Simulation summary

* wurtzite AlN (space group P63mc), Sb on N's site, charge +2, spin 1, about Cs symmetry, nucleus: N with 4 Al at 1.87 to 1.90 Å, 3.04 Å from the atom with the most spin: r²SCAN on HSE06 geometries (remark: in a test radical the isotropic part was over 25% off the all-electron value) isotropic part of the nitrogen-14 hyperfine tensor 5.53 MHz, dipolar hyperfine coupling T of ¹⁴N (A∥ = A_iso + 2T) 1.92 MHz
* wurtzite gallium(III) nitride (space group P63mc), iron substituting for gallium next to lithium substituting for gallium, charge -2, spin 5/2, about Cs symmetry, nucleus: N with 3 Ga at 1.93 to 1.94 Å and 1 Fe at 2.02 Å, 2.02 Å from the atom with the most spin: DD-PBE0 on HSE06 geometries isotropic part of the nitrogen-14 hyperfine tensor 6.06 MHz, dipolar hyperfine coupling T of ¹⁴N (A∥ = A_iso + 2T) 1.03 MHz, quadrupolar coupling constant C_Q for nitrogen-14 -0.83 MHz, Voronoi spin population of the atom 0.146 electrons